First-principles data

formula & symmetry & method & result \\
\hline
monoclinic C$_{2}$F$_{4}$ & P2$_{1}$/c & r²SCAN+rVV10 & average Bader charge of C 1.33 e; average Bader charge of F -0.67 e \\
monoclinic FeCoAs$_{4}$ & P2/m & r2SCAN meta-GGA & average Bader charge of Fe 0.32 e; average Bader charge of Co 0.21 e; average Bader charge of As -0.13 e \\
monoclinic Pd$_{2}$GeSb & P2$_{1}$/c & r2SCAN meta-GGA & average Bader charge of Pd -0.37 e; average Bader charge of Ge 0.35 e; average Bader charge of Sb 0.39 e \\
V2Ru5Rh & I4/mmm & r2SCAN meta-GGA & average Bader charge of V 1.21 e; average Bader charge of Ru -0.37 e; average Bader charge of Rh -0.58 e \\
Rh2GaAl & P4/mmm & r2SCAN meta-GGA & average Bader charge of Rh -1.37 e; average Bader charge of Ga 0.65 e; average Bader charge of Al 2.09 e \\
cubic Cs$_{2}$CaPuBr$_{6}$ & Fm$\bar{3}$m & r²SCAN+U & average Bader charge of Cs 0.89 e; average Bader charge of Ca 1.55 e; average Bader charge of Pu 1.50 e; average Bader charge of Br -0.81 e \\
monoclinic C$_{18}$H$_{24}$Br$_{4}$I$_{2}$S$_{8}$ & C2/m & r²SCAN+rVV10 & average Bader charge of C -0.13 e; average Bader charge of H 0.03 e; average Bader charge of S 0.39 e; average Bader charge of I 0.15 e; average Bader charge of Br -0.44 e \\
Ti6N5 & C2/m & r2SCAN meta-GGA & average Bader charge of Ti 1.57 e; average Bader charge of N -1.88 e \\
tetragonal Sr$_{2}$Pd$_{3}$GaGe$_{4}$ & P$\bar{4}$m2 & r2SCAN meta-GGA & average Bader charge of Sr 1.40 e; average Bader charge of Pd -0.75 e; average Bader charge of Ga 0.13 e; average Bader charge of Ge -0.17 e \\
Ba2AgSb & Amm2 & r²SCAN+rVV10 & average Bader charge of Ba 1.22 e; average Bader charge of Ag -0.94 e; average Bader charge of Sb -1.51 e \\
monoclinic V$_{4}$Cr$_{2}$Al$_{3}$C$_{3}$ & C2/c & r2SCAN meta-GGA & average Bader charge of V 1.06 e; average Bader charge of Cr 0.56 e; average Bader charge of Al -0.11 e; average Bader charge of C -1.69 e \\
monoclinic La$_{4}$Pd$_{5}$Cu$_{2}$ & P2/m & r2SCAN meta-GGA & average Bader charge of La 1.50 e; average Bader charge of Pd -0.97 e; average Bader charge of Cu -0.57 e \\